Computed values

Within optB88-vdW//rev-vdW-DF2, the AlH(a) → Al(a) + H(a) dissociation step on the Ir(111) facet (remark: this method puts whole depositions too far uphill) is found to have a reaction energy (each species adsorbed separately) of 0.03 eV. Within PBEsol (partly with r2SCAN force constants) + T-matrix and Boltzmann transport, a Sn dopant on a Ga site in zinc-blende GaP in F-43m (q = +1, defect density 1×10²⁰ cm⁻³, without phonon-carrier scattering) (remark: the same calculation in r2SCAN missed its lab check on dopants that give free carriers) is found to have a lattice thermal conductivity at 300 K (with only the defect's mass change) of 55.3 W/(m K). Within HSE06 on r2SCAN geometries, an O atom (bonded to 1 In, 1 Ga and 2 Zn; 3.91 Å from the defect) at interstitial H (charge -1; as a hydroxyl; nearest metals Ga at 2.4 Å, Ga at 2.5 Å, Ga at 2.7 Å, In at 2.8 Å and Ga at 2.9 Å) in InGaZnO4 in the amorphous phase (remark: such values missed their lab check; a learned potential made the glass; it may ionize in a larger cell; metals trap two of the electrons, and in HSE06 such forms are almost never as stable as charge +1) is found to have a quadrupole coupling C_Q of ¹⁷O of -2.96 MHz. The reaction O-SiH2(NHtBu)* + H2O + H2O → O-SiH2(OH)* + tBuNH2 + H2O (co-reactant's ligand exchange; following O-H* + SiH2(NHtBu)2 → O-SiH2(NHtBu)* + tBuNH2; the grafted Si is bonded to one O of the surface) on α-cristobalite SiO2(101) with 4.9 single silanols per nm² (1.63 nm² cell) was studied in ωB97M-V//r2SCAN+rVV10 with a CCSD(T) cluster correction (remark: not checked against measurements), where its co-adsorption energy of both molecules before reaction (negative if bound) equals -1.12 eV, its reaction energy (from the separated reactants to the separated products) equals -0.10 eV, its reaction energy (from the separated reactants to the adsorbed products, before desorption) equals -1.22 eV and its desorption energy of both gaseous products equals 1.13 eV. Within optB88-vdW//r2SCAN+rVV10, MoCl5 adsorbed on a full inhibitor layer of butylphosphonic acid (bound by BuPO3H2 → PC4H10O3* + ½ H2; 5.6 per nm²), less one molecule per cell, on pristine TiN(100) (slab cell with a surface area of 1.78 nm²) (remark: not checked against measurements; the adsorbed precursor is ionized, so this holds only at about one per cell) is found to have a molecular adsorption energy (negative if bound) of -1.60 eV. The reaction SiMe2(NMe2)2 → SiC6H18N2(H)* (in which the surface's O-H bond parts, with what it took from the surface in brackets; SiMe2(NMe2)2 = bis(dimethylamino)dimethylsilane) on OH-terminated disordered RuO2 layer on Ru(0001) at 3.8 OH/nm², modelling native ruthenium oxide (slab cell with a surface area of 1.57 nm²) was studied in RPBE//r2SCAN+rVV10 (remark: not checked against measurements; its electronic state is in doubt; one patch of a glass that a learned potential made), where its reaction energy (from the separated reactants to the adsorbed products) equals 0.28 eV. a polar o-phase (Pca21) HfO2 (001) film with 5 layers of metal ions and vacuum on both sides (polar axis ∥ c, adsorbate-free, P+ and P− faces refer to the as-cut slab) was studied in one-shot HSE06 on r2SCAN+rVV10 orbitals and geometries (remark: not checked against measurements), where its energy of the crystal that it was cut from relative to the bulk monoclinic (P21/c) phase equals 71.9 meV per cation. P substituting for one Si atom at a depth of 5.3 Å in Si-terminated ZrSi2(021) (axes c < a < b) was studied in BEEF-vdW on rescaled rev-vdW-DF2 geometries (remark: the same calculation in rev-vdW-DF2 missed its lab check on pure metals), where its substitution energy (P taken from gaseous PH3 minus 3/2 H2, Si returned to solid Si) equals -0.42 eV. A Zn atom (bonded to 4 O; 3.96 Å from the defect) at an O vacancy holding one H (charge -1; as H on metal; the missing O was bonded to 4 Zn; nearest metals Zn at 1.8 Å, Zn at 1.9 Å, Zn at 2.2 Å, Zn at 2.8 Å and Zn at 3.4 Å) in amorphous In-Zn mixed oxide with a molar In-to-Zn ratio of 1:5 was studied in LAK on r2SCAN geometries (remark: such values missed their lab check; a learned potential made the glass; it may ionize in a larger cell; metals trap two of the electrons, and in HSE06 such forms are almost never as stable as charge +1), where its quadrupole coupling C_Q of ⁶⁷Zn equals -22.5 MHz. Within r²SCAN, an O atom (bonded to 1 Ga and 3 Zn at 1.90 to 2.15 Å) in amorphous In-Ga-Zn oxide (In:Ga:Zn = 1:1:4) (defect-free, quenched sample 4) (remark: such values missed their lab check; a learned potential made the glass) is found to have a quadrupole coupling C_Q of ¹⁷O of -2.83 MHz and a field-gradient asymmetry η of 0.19. Within GGA-PBEsol, the Σ51 (117)[1-10] symmetric tilt grain boundary in fluorite CoSi2 (remark: not checked against measurements; may include another fault beside the boundary; a lower structure may exist; may depend on the cell's size) is found to have a work of separation of 3.88 J/m². Within a mean-field microkinetic model on rev-vdW-DF2 (worse than guessing on published processes), thermal ALD of NiSi2 on Si-terminated NiSi2(111) using Ni(iPr-dad)2 followed by SiH4 (doses: 10 Pa for 2 s then 100 Pa for 10 s, with 5 s purges, iPr-dad: 1,4-diisopropyl-1,4-diazabutadiene) (remark: this model missed its lab check; growth from the precursor alone may be false; the model has no sink for the precursor's carbon, so any that stays limits growth; no growth of NiSi2, with solid Si3N4 favoured; that may be false, as this functional puts deposition too far uphill) is found to have a net Ni growth per cycle (100 °C) of 0.00 atoms/nm² and a net Si growth per cycle (100 °C) of 0.00 atoms/nm². Within LAK, cubic Hf2Pd in Fd-3m (structure optimized with r2SCAN) (remark: it has a gap, or nearly one, in some functional, so may be no metal) is found to have a mean Fermi velocity of 1.41 ×10⁵ m/s. An O atom (neighbours In at 2.06 Å (which has 6 O), In at 2.09 Å (5 O), In at 2.11 Å (6 O); 2.67 Å from the defect) at an O vacancy holding one H (charge -1; as H on metal; the missing O was bonded to 3 In; nearest metals In at 1.9 Å, In at 2.0 Å, In at 2.4 Å, In at 2.7 Å and Zn at 4.0 Å) in amorphous In-Zn mixed oxide with a molar In-to-Zn ratio of 5:1 was studied in r²SCAN (remark: not checked against measurements; a learned potential made the glass; the structure isn't a minimum in HSE06; it may ionize in a larger cell; metals trap two of the electrons, and in HSE06 such forms are almost never as stable as charge +1; without the cell's charged background, about 0.2 eV higher per unit of positive charge; with the core hole its sign may differ), where its initial-state O 1s binding-energy shift (relative to its element's mean in the defect-free film) equals -1.02 eV and its initial-state O 1s binding-energy shift (relative to the same atom without the defect) equals -0.70 eV. An O atom (bonded to 2 Ga and 2 Zn; 3.69 Å from the defect) at interstitial H (charge -1; as a hydroxyl; nearest metals Ga at 2.5 Å, Ga at 2.5 Å, Zn at 2.9 Å, Ga at 3.0 Å and Ga at 3.2 Å) in amorphous Ga-Zn mixed oxide with a molar Ga-to-Zn ratio of 2:1 was studied in r²SCAN (remark: such values missed their lab check; a learned potential made the glass; metals trap two of the electrons, and in HSE06 such forms are almost never as stable as charge +1; includes a lasting rearrangement of the glass), where its quadrupole coupling C_Q of ¹⁷O equals -3.16 MHz and its field-gradient asymmetry η equals 0.59. Within RPBE//r2SCAN+rVV10, the reaction HfCl* + F* + SiCl4(g) → HfCl2* + SiFCl3(g) at a top Hf atom (originally bonded to 6 F) on HfF4(100) (1.52 nm² cell) (remark: not checked against measurements; a state may be metastable) is found to have a reaction energy of the ligand's uptake of 0.15 eV. The initial uptake of MoCl5 after the inhibitor butylphosphonic acid (100 Pa; a full layer wherever it stays) on Cu2O(100) with 5.6 bridging OH per nm² (a model of copper's native oxide) versus amorphous SiO2 with 4.1 OH per nm² (precursor at 10 Pa) was studied in transition-state theory on HSE06-D3(BJ)//r2SCAN+rVV10 (no better than guessing on published processes) (remark: r2SCAN+rVV10 missed its lab check on sticking probabilities; first steps on ideal surfaces, not a film's selectivity; one patch of a glass that a learned potential made; the slab has a lower form; this approach missed its lab check on selectivity; uptake on SiO2 is rough; uptake on oxidised Cu may be too low), where its log10 of the uptake rate on oxidised Cu over that on SiO2 (250 °C) equals -40.8, its log10 of the uptake rate on oxidised Cu over that on SiO2 (400 °C) equals -31.5 and its log10 of the uptake rate on oxidised Cu over that on SiO2 (550 °C) equals -25.6. the gas-phase reaction LiCl → Li + Cl was studied in a collision-limit estimate on CCSD(T)//PBE0-D3(BJ) (remark: not checked against measurements), where its log10 of an upper bound on the high-pressure rate constant in s⁻¹ (200 °C) equals -35.9, its log10 of an upper bound on the high-pressure rate constant in s⁻¹ (300 °C) equals -27.0 and its log10 of an upper bound on the high-pressure rate constant in s⁻¹ (400 °C) equals -20.7. the gas-phase reaction SnMe3(NHtBu) → SnMe3 + NHtBu was studied in r2SCAN-D4//PBE0-D3(BJ) (remark: not checked against measurements), where its bond dissociation enthalpy at 298 K equals 271.8 kJ/mol. Within r2SCAN+rVV10, polar o-ZrO2 with 3.12% of the cations replaced by Sr and 1.56% of the O sites left vacant as compensation ((111) film, εxx = εyy = 0%, single SQS cell (Zr31SrO63)) is found to have a volume per cation site of 34.15 Å³, a mean polar displacement of the anions from their fluorite sites of 0.282 Å and a mean in-plane stress (positive if tensile) of 0.0 GPa. The reaction SiCl2(g) + H* → SiHCl2* (insertion in a surface bond) at a surface Si atom on H-covered Si0.75Ge0.25(001) 2×1 surface, epitaxially strained by −1.0% to match Si (lateral cell area of 2.36 nm²) was studied in RPBE//r2SCAN+rVV10 (remark: not checked against measurements; one random arrangement of the alloy), where its activation barrier (from the adsorbed state) equals 0.44 eV, its transition-state energy (relative to the separated reactants) equals 0.73 eV, its reverse barrier equals 1.90 eV and its overall barrier (largest rise from any state to a later one) equals 0.73 eV. Within HSE06, an Y dopant on a C site in 4H-SiC (Wyckoff 2a site, 4-fold coordinated by Si, mean neighbour distance 1.89 Å) is found to have a distance from the Y atom to its nearest neighbour, Si (charge +2) of 2.36 Å, a displacement of the Y atom from the lattice site (charge +2) of 0.98 Å, a distance from the Y atom to its nearest neighbour, Si (charge +1) of 2.36 Å, a displacement of the Y atom from the lattice site (charge +1) of 0.96 Å, a distance from the Y atom to its nearest neighbour, C (charge -1) of 2.41 Å and a displacement of the Y atom from the lattice site (charge -1) of 0.94 Å. Within HSE06, a Co dopant on an Al site in monoclinic YAl3N4 in Cm (atomically ordered alloy, substitution at the 2a Wyckoff site, 4 neighbouring N atoms, average site–N distance 1.96 Å) is found to have a distance from the Co atom to its nearest neighbour, N (charge -1) of 2.05 Å, a displacement of the Co atom from the lattice site (charge -1) of 0.04 Å, a distance from the Co atom to its nearest neighbour, N (charge -3) of 1.95 Å and a displacement of the Co atom from the lattice site (charge -3) of 0.75 Å. a polar o-phase (Pca21) ZrO2 (101) film with 8 layers of metal ions and vacuum on both sides (polar axis along c, 3 H2O adsorbed on each surface and 1 H⁺ transferred from the positive to the negative surface per 37 Å² cell) was studied in r2SCAN+rVV10 (remark: not checked against measurements), where its effective coordination number in cation layer 1 (counted from the polarization's positive face) equals 6.0, its effective coordination number in cation layer 2 (counted from the polarization's positive face) equals 7.0, its effective coordination number in cation layer 3 (counted from the polarization's positive face) equals 6.8, its effective coordination number in cation layer 4 (counted from the polarization's positive face) equals 6.8, its effective coordination number in cation layer 5 (counted from the polarization's positive face) equals 6.8 and its effective coordination number in cation layer 6 (counted from the polarization's positive face) equals 6.8.